Calculated properties

Compound	Space group	Case	Method	Remark	Result
rhombohedral MgGePBi	R3m, rhombohedral	at 8 GPa	DFT (r2SCAN)	doubtful	density of states within about 0.2 eV of the Fermi energy 0.291 states/eV per atom
rhombohedral PbSiAs2	R3m, rhombohedral	-	PBEsol+D3(BJ)	-	density of states within about 0.2 eV of the Fermi energy 0.453 states/eV per atom; mean magnitude of the group velocity on the Fermi surface 6.640 10⁵ m/s
tetragonal YInN2	P4/mmm, tetragonal	-	PBE+D2	doubtful	density of states within about 0.2 eV of the Fermi energy 0.029 states/eV per atom
tetragonal Ta3Nb2Ru5	P4/mmm, tetragonal	-3% biaxial strain in the (110) plane, other dimensions held	DFT (PBEsol)	-	density of states within about 0.2 eV of the Fermi energy 0.986 states/eV per atom; half-trace of the in-plane stress tensor (compression negative) -19.60 GPa
trigonal ZrSiGe2	P3m1, trigonal	-	DFT (PBEsol)	-	density of states within about 0.2 eV of the Fermi energy 0.712 states/eV per atom
orthorhombic ZrVMn	Imma, orthorhombic	-	DFT (PBE)	-	density of states within about 0.2 eV of the Fermi energy 0.853 states/eV per atom
monoclinic GeC	Cm, monoclinic	+2.4% uniaxial strain along [010], other dimensions held	GFN1-xTB (tight binding)	-	density of states within about 0.2 eV of the Fermi energy 0.182 states/eV per atom; total energy per atom referenced to zero strain 6.260 meV/atom; σ_uniaxial (tensile > 0) 6.180 GPa
monoclinic HfTiNb2N4	P2/m, monoclinic	+1% uniaxial strain along [001]	DFT (PBEsol)	-	density of states within about 0.2 eV of the Fermi energy 0.392 states/eV per atom; total energy per atom referenced to zero strain 1.139 meV/atom; σ_uniaxial (tensile > 0) 3.647 GPa
V3Mn3Sn2	Pm	+2% uniaxial strain along [010]	SCAN	doubtful	density of states within about 0.2 eV of the Fermi energy 0.667 states/eV per atom; electron spin polarization in an energy window around EF 9.66 %; largest local spin magnetic moment μ_spin 3.019 μ_B
RuNbO4	Cmmm	-	DFT (PBE)	-	density of states within about 0.2 eV of the Fermi energy 0.554 states/eV per atom; electron spin polarization in an energy window around EF -46.47 %; largest local spin magnetic moment μ_spin 0.646 μ_B
tetragonal Ba2ZrNbO6	P4/mmm, tetragonal	-3% uniaxial strain along [001]	revPBE	-	density of states within about 0.2 eV of the Fermi energy 0.222 states/eV per atom; total energy per atom referenced to zero strain 11.13 meV/atom; σ_uniaxial (tensile > 0) -8.390 GPa
cubic Mg2Bi	Fm-3m, cubic	-	DFT (r2SCAN)	-	density of states within about 0.2 eV of the Fermi energy 0.683 states/eV per atom; mean magnitude of the group velocity on the Fermi surface 7.262 10⁵ m/s
tetragonal Ti2Ta2Ir5Ni	P4mm, tetragonal	-	DFT (PBEsol)	-	density of states within about 0.2 eV of the Fermi energy 0.905 states/eV per atom
rhombohedral Sc4RuZnGa2	R-3m, rhombohedral	-0.75% uniaxial strain along [0001]	DFT (PBEsol)	-	density of states within about 0.2 eV of the Fermi energy 0.477 states/eV per atom; total energy per atom referenced to zero strain 0.699 meV/atom; σ_uniaxial (tensile > 0) -1.522 GPa
HfSi	P63/mmc	at 4.5 GPa	DFT (PBE)	doubtful: the k-mesh, or the interpolation on it, may be too coarse	density of states within about 0.2 eV of the Fermi energy 0.339 states/eV per atom; mean magnitude of the group velocity on the Fermi surface 4.574 10⁵ m/s
B2 CoAl	-	-	DFT (r2SCAN)	-	density of states within about 0.2 eV of the Fermi energy 0.355 states/eV per atom; mean magnitude of the group velocity on the Fermi surface 3.292 10⁵ m/s
rhombohedral LiMoN2	R3m, rhombohedral	+2% biaxial strain in the (10-10) plane, other dimensions held	DFT (PBEsol)	-	density of states within about 0.2 eV of the Fermi energy 0.648 states/eV per atom; mean magnitude of the group velocity on the Fermi surface 2.874 10⁵ m/s
trigonal HfMoS3Te	P3m1, trigonal	-	rev-vdW-DF2	-	density of states within about 0.2 eV of the Fermi energy 0.268 states/eV per atom
orthorhombic Mn2FePtNi4	Pmm2, orthorhombic	+3% biaxial strain in the (010) plane	DFT (PBEsol)	-	density of states within about 0.2 eV of the Fermi energy 1.210 states/eV per atom; electron spin polarization in an energy window around EF 20.88 %; largest local spin magnetic moment μ_spin 3.198 μ_B; total energy per atom referenced to zero strain 13.89 meV/atom; half-trace of the in-plane stress tensor (compression negative) 5.911 GPa
rhombohedral TiMo	R-3m, rhombohedral	-	DFT (PBE)	-	density of states within about 0.2 eV of the Fermi energy 1.303 states/eV per atom; E − E(Cmmm) 257.4 meV/atom
TaCr2MoN4	Pmm2	-	PW91	-	density of states within about 0.2 eV of the Fermi energy 0.489 states/eV per atom
hexagonal CaCdPb	P-62m, hexagonal	-	AM05	-	density of states within about 0.2 eV of the Fermi energy 0.200 states/eV per atom
monoclinic MnFe4Co3	Pm, monoclinic	-0.5% uniaxial strain along [001]	DFT (PBEsol)	-	density of states within about 0.2 eV of the Fermi energy 0.935 states/eV per atom; electron spin polarization in an energy window around EF 1.17 %; largest local spin magnetic moment μ_spin 2.537 μ_B; total energy per atom referenced to zero strain 0.397 meV/atom; σ_uniaxial (tensile > 0) -1.730 GPa
trigonal HfSnNbSe6	P3m1, trigonal	-	r2SCAN+rVV10	-	density of states within about 0.2 eV of the Fermi energy 0.283 states/eV per atom
HfSi4C3Ge2	R3m	-	rev-vdW-DF2	-	density of states within about 0.2 eV of the Fermi energy 0.316 states/eV per atom
tetragonal LaAgSb2	P4/nmm, tetragonal	+2.4% biaxial strain in the (100) plane, other dimensions held	DFT (PBEsol)	doubtful	density of states within about 0.2 eV of the Fermi energy 0.271 states/eV per atom
cubic perovskite BaMoO3	Pm-3m, cubic	+1% biaxial strain in the (110) plane	AM05	doubtful: the k-mesh, or the interpolation on it, may be too coarse	density of states within about 0.2 eV of the Fermi energy 0.377 states/eV per atom
rhombohedral Ag4SnIn	R3, rhombohedral	at 8 GPa	BLYP	-	density of states within about 0.2 eV of the Fermi energy 0.303 states/eV per atom
cubic AgZn	Pm-3m, cubic	on the lattice of MnZn	DFT (PBEsol)	-	density of states within about 0.2 eV of the Fermi energy 0.215 states/eV per atom; mean magnitude of the group velocity on the Fermi surface 15.35 10⁵ m/s
Rb2WCl6	Fm-3m	-	rev-vdW-DF2	-	density of states within about 0.2 eV of the Fermi energy 1.167 states/eV per atom
tetragonal Ti2CuAl	P4/mmm, tetragonal	-1% biaxial strain in the (001) plane	DFT-LDA	-	density of states within about 0.2 eV of the Fermi energy 1.007 states/eV per atom
Mo4SSeTe6	-	freestanding sheet, +1.5% biaxial strain in its plane	DFT (PBEsol)	-	density of states within about 0.2 eV of the Fermi energy 0.315 states/eV per atom; total energy per atom referenced to zero strain 5.018 meV/atom; mean in-plane 2D stress (positive = tensile) 3.032 N/m